Compound, Space group, System, Method, ¹⁴N Fermi contact hyperfine constant [MHz], ¹⁴N anisotropic hyperfine constant b (A∥ = a + 2b) [MHz], ¹⁴N NQCC [MHz], Integrated spin magnetization in the atom's Voronoi volume [electrons]
β-Si3N4, P63/m, "vacancy of Si, charge -1, spin 1/2, about C1 symmetry, nucleus: N with 3 Si at 1.74 to 1.75 Å, 2.59 Å from the atom with the most spin", DD-PBE0 on HSE06 geometries, 11.6, 5.24, -1.94, 0.092